## CsTlIn2Te4 (C2/c, monoclinic)
r²SCAN+rVV10 results
net magnetization: 0.00 μ_B/atom

## Zr5TiN6 (C2/m)
r2SCAN meta-GGA results
net magnetization: 0.00 μ_B/atom

## BiAl2Se4 (P4/nnc)
r²SCAN+rVV10 results
net magnetization: 0.00 μ_B/atom

## La4Ge3 (I-43d, cubic)
HSE06 hybrid DFT results
net magnetization: 0.00 μ_B/atom

## copper tungsten selenide (I-42m, tetragonal)
r2SCAN meta-GGA results
net magnetization: 0.00 μ_B/atom

## Li2Ti3Pd2AuAl3 (Imm2, orthorhombic)
B3LYP results
net magnetization: 0.00 μ_B/atom

## KNN (R3, rhombohedral)
r2SCAN meta-GGA results
net magnetization: 0.00 μ_B/atom

## verbeekite (palladium diselenide)
r2SCAN meta-GGA results
net magnetization: 0.00 μ_B/atom

## Os4GaSi3 (P4/mmm, tetragonal)
GGA-PBEsol results
net magnetization: 0.00 μ_B/atom

## chalcopyrite zinc silicon phosphide (I-42d, tetragonal)
r²SCAN+rVV10 results
net magnetization: 0.00 μ_B/atom

## TlTaO3 (P21/c, monoclinic)
r2SCAN meta-GGA results
net magnetization: 0.00 μ_B/atom

## Ca2LaN2 (R-3m, rhombohedral)
vdW-DF-cx results
net magnetization: 0.00 μ_B/atom

## Y4ZrIr2Si (I4/mcm, tetragonal)
GGA-PBEsol results
net magnetization: 0.00 μ_B/atom

## ZrTe2Br5 (C2/m, monoclinic)
r²SCAN+rVV10 results
net magnetization: 0.00 μ_B/atom

## LuScH2O2 (P-4m2, tetragonal)
r2SCAN meta-GGA results
net magnetization: 0.00 μ_B/atom

## MgTiCl6 (P-31m, trigonal)
r²SCAN+rVV10 results
net magnetization: 0.00 μ_B/atom

## BiHg2TaF6 (C2/m, monoclinic)
r²SCAN+rVV10 results
net magnetization: 0.05 μ_B/atom

## Ag3AlTe3 (P21)
r²SCAN+rVV10 results
net magnetization: 0.00 μ_B/atom

## LiAl(TeO3)2 (R3, rhombohedral)
HSE06+D3 results
net magnetization: 0.00 μ_B/atom

## Li2Be2S3 (R-3m, rhombohedral)
HSE06+D3 results
net magnetization: 0.00 μ_B/atom

## CdIn2SnAs4 (I-4, tetragonal)
r²SCAN+rVV10 results
net magnetization: 0.00 μ_B/atom

## ZnNiSe2 (Pmm2, orthorhombic)
r2SCAN meta-GGA results
net magnetization: 0.00 μ_B/atom

## lutetium tungstate (R3, rhombohedral)
r2SCAN meta-GGA results
net magnetization: 0.00 μ_B/atom

## Ti3CN2 (Immm)
r2SCAN meta-GGA results
net magnetization: 0.00 μ_B/atom